DFT results

* polar o-Hf0.5Zr0.5O2 co-doped on the cation sublattice with Ba (6.25%) and Ta (12.5%), zero stress, one Hf13Zr13Ta4Ba2O64 SQS supercell, coherent switching, oxygen moving across the cation planes, Pbcm pathway: r2SCAN+rVV10 (remark: not checked against measurements) ferroelectric switching energy barrier 88.6 meV per formula unit, end-point energy difference of the switching path (final minus initial) at fixed dopant arrangement 2.2 meV per formula unit, c-axis spontaneous polarization, half the polarization change on switching 63.7 μC/cm2
* polar orthorhombic (Pca21) ZrO2 with N on 3.12% of the anion sites and compensating vacancies on 1.56% of the O sites, (111) film at 0% biaxial strain, Zr32O61N2 cell, uniform polarization reversal with oxygen crossing the cation planes, through Pbcm: DFT-PBEsol (remark: not checked against measurements) ferroelectric switching energy barrier 148.7 meV per formula unit, end-point energy difference of the switching path (final minus initial) at fixed dopant arrangement 16.9 meV per formula unit, c-axis spontaneous polarization, half the polarization change on switching 66.2 μC/cm2
* wurtzite-type ZnO with cadmium substituted on 8.33% of the cation sites, (0001)-oriented film at -1% epitaxial strain, biaxial, one Zn44Cd4O48 special quasirandom structure, uniform switching through the hexagonal layered (h-BN-type) phase: DFT-PBEsol (remark: not checked against measurements) ferroelectric switching energy barrier 287.3 meV per formula unit, end-point energy difference of the switching path (final minus initial) at fixed dopant arrangement 0.0 meV per formula unit, c-axis spontaneous polarization, half the polarization change on switching 87.9 μC/cm2
* Mg/Hf co-substituted wurtzite-type AlN with cation fractions x_Mg = 25% and x_Hf = 25% and the dopants segregated into completely filled [0001] columns, no applied stress, Al24Mg12Hf12N48 supercell, polarization reversed uniformly by way of the layered hexagonal phase: DFT (LDA) (remark: not checked against measurements) ferroelectric switching energy barrier 24.9 meV per formula unit, end-point energy difference of the switching path (final minus initial) at fixed dopant arrangement -1.5 meV per formula unit, c-axis spontaneous polarization, half the polarization change on switching 89.8 μC/cm2